| Crystal | Symmetry | System | Functional | Remark | Result |
|---|---|---|---|---|---|
| wz-AlN with a cation-site B concentration of 16.7% | - | (0001) film, -3% biaxial strain, one Al40B8N48 SQS | LDA | not checked against measurements | ε_⊥^S (static, E ⊥ c) 8.12; static dielectric constant along c at fixed strain 10.46 |
| YPd2O4 | I41/a | r2SCAN structure | r2SCAN + Boltzmann transport with a constant relaxation time | this method missed its lab check on Hall coefficients for a constant mean free path; the mean Hall coefficient's sign depends on the scattering that is assumed; so anisotropic that a polycrystal's value can lie far from the mean; numerically unsure, as it hardly conducts in one direction | ordinary Hall coefficient R_0 at 295 K in a weak field parallel to a (negative for electron-like carriers) -4.62 ×10⁻¹⁰ m³/C; R_H (ordinary, B → 0, B ∥ c, T = 295 K, negative if electron-like) 0.502 ×10⁻¹⁰ m³/C; direction-averaged ordinary low-field Hall coefficient R_H at 295 K (negative for electrons) -2.92 ×10⁻¹⁰ m³/C |
| bare W(110) | - | reaction [C2H5O]* + HfCp2Me2 → Me* + [C2H5O]Hf(C5H5)2Me (HfCp2Me2 = bis(cyclopentadienyl)dimethylhafnium) at a full inhibitor layer of ethanol (bound by EtOH → C2H5O* + ½ H2; 6.7 per nm²), 1.48 nm² cell | optB88-vdW//r2SCAN+rVV10 | not checked against measurements; the separated products may be too high | overall reaction energy, separated reactants to separated products 0.51 eV |
| Ru(0001), with a quarter layer of O in hcp hollows (2×2) | - | Si atom (bonded to 3 H, and to 3 Ru of the surface) of intact adsorbed SiH3, coverage 0.99 per nm² | PBEsol ΔSCF on r2SCAN+rVV10 geometries | its lab check passed, but had no case like this; at best metastable, as a reacted form is lower | Si 2p3/2 core-level binding energy (CLBE, Fermi-level reference, aligned to one measured peak) 99.47 eV |
| free pair of neutral zirconium and ruthenium atoms | - | lowest electronic state found, head-on collision, vs. center-of-mass energy | scalar-relativistic r2SCAN | not checked against measurements; r2SCAN's free Zr atom has a configuration that isn't the lowest in CCSD(T) | distance of closest approach at 1 eV 1.590 Å; distance of closest approach at 3 eV 1.552 Å; distance of closest approach at 10 eV 1.460 Å; distance of closest approach at 30 eV 1.317 Å; distance of closest approach at 100 eV 1.108 Å; distance of closest approach at 300 eV 0.902 Å |
| CuZn | Pm-3m | slip by 1/2[11-1] on (112) | r2SCAN | - | modulus of the Burgers vector for this slip 2.528 Å |
| interstitial hydrogen in amorphous indium gallium zinc oxide (In:Ga:Zn = 1:1:2) | - | mean over 4 sites with 1 In + 1 Ga around the site, Fermi level at the conduction band minimum, against ½H2 | HSE06 | a learned potential made the glass; not checked against measurements | formation energy E_form at net charge -1, using only hydride-type structures at net charge -1 1.10 eV |
| Cu at the Σ17 (530)[001] symmetric tilt grain boundary in bcc Mo | - | substituting for Mo 1.9 Å from the boundary plane, one solute atom per 0.87 nm² | r2SCAN | this method missed its lab check | energy change on moving the solute from a substitutional site in bulk Mo to the segregation site -0.37 eV |
| amorphous InGaZnO4 of low density (5.24 g/cm³) | - | In atom (bonded to 6 O at 2.12 to 2.40 Å), defect-free, quenched sample 2 | r2SCAN | such values missed their lab check, which had only other elements; a learned potential made the glass | ¹¹⁵In quadrupole coupling C_Q (eQV_zz/h) 231 MHz; asymmetry parameter η of the electric field gradient tensor 0.34 |
| amorphous InGaZnO_x (In/Ga/Zn molar ratio 10/1/1) | - | In atom (bonded to 5 O; to 6 O without the defect; 2.84 Å from the defect) at an O vacancy holding one H (charge +1; as H on metal; the missing O was bonded to 3 In and 1 Zn; nearest metals In at 2.1 Å, In at 2.2 Å, Zn at 2.4 Å, In at 2.8 Å and In at 3.4 Å) | r2SCAN | such values missed their lab check, which had only other elements; a learned potential made the glass | ¹¹⁵In quadrupole coupling C_Q (eQV_zz/h) -320 MHz; asymmetry parameter η of the electric field gradient tensor 0.47 |
| gas-phase reaction HfCl3(NHMe) → HfHCl3 + HN=CH2 | - | - | r2SCAN-D4//PBE0-D3(BJ) | not checked against measurements; the saddle lies below the separated products | enthalpy of activation at 298 K (one step) 188.7 kJ mol⁻¹ |
| gas-phase dissociative electron attachment e⁻ + ZnMe(StBu) → ZnMe + StBu⁻ | - | - | B2GP-PLYP-D3(BJ)//ωB97X-D3(BJ) | not checked against measurements | thermochemical threshold at 0 K 1.50 eV |
| (2×1) Si(100) with F on every dimer atom, one each | - | etch step F2(g) → F (on a further Ge and a further Si) + F (on a further Si), with the surface's Ge-Si parted (the first reaction of F2 near the Si-Ge back bond of (*Ge)SiF3; once the site has reacted with 2 F2; Ge in place of three of the site's Si neighbours), cell area 1.18 nm² | transition-state theory on RPBE//r2SCAN+rVV10 | r2SCAN+rVV10 missed its lab check on barriers; a lower path may exist; another bond may react more easily; the saddle may be that of another motion | log10 of the gas-surface reaction rate per open site in s⁻¹ at 1 Torr and 25 °C, gas phase as the initial state -5.5; log10 of the gas-surface reaction rate per open site in s⁻¹ at 1 Torr and 250 °C, gas phase as the initial state -1.8; log10 of the gas-surface reaction rate per open site in s⁻¹ at 1 Torr and 600 °C, gas phase as the initial state 0.3 |
| H-terminated Si(001)-(2×1) with one monolayer of Ge on top, bare only at the reaction site | - | reaction SiHCl* → Si* + HCl(g) (elimination from an adsorbed fragment; the group's Cl leaves with one of its own H atoms) bridging the two atoms of one dimer (Ge and Ge), surface supercell of 2.36 nm² | HSE06-D3(BJ)//r2SCAN+rVV10 with a ωB97M-V cluster correction | not checked against measurements | E_act 2.78 eV; E_b,rev referenced to the adsorbed products 0.62 eV |
| amorphous InGaZnO_x (In/Ga/Zn molar ratio 3/1/1) | - | Ga atom (bonded to 5 O; to 4 O without the defect; 2.75 Å from the defect) at interstitial H (charge -1; as H on metal; nearest metals In at 1.8 Å, Zn at 1.9 Å, Ga at 2.7 Å, In at 2.9 Å and In at 3.3 Å) | LAK on r2SCAN geometries | such values missed their lab check; a learned potential made the glass; usually not the lowest form at this charge | ⁷¹Ga quadrupolar coupling constant C_Q 24.6 MHz |
| hydroxylated monoclinic HfO2(001), with 7.6 bridging OH per nm² | - | Hf atom (in C6H17HfN2O; bonded to 2 N and O, and to 3 O of the surface) of the adsorbed product of the step O-Hf(NEtMe)3* + H2O → O-Hf(NEtMe)2(OH)* + HNEtMe (earlier: Hf(NEtMe)4 binds at O-H and loses NEtMe as HNEtMe), coverage 0.95 per nm² | HSE06 ΔSCF on r2SCAN+rVV10 geometries | its lab check passed, but had no case like this; its calibration, in a metal, may not carry over; the product may have lower forms; less sure for a transition metal in a compound | Hf 4f7/2 XPS binding energy referred to the vacuum level of the surface before adsorption and calibrated to a single measured peak 20.82 eV |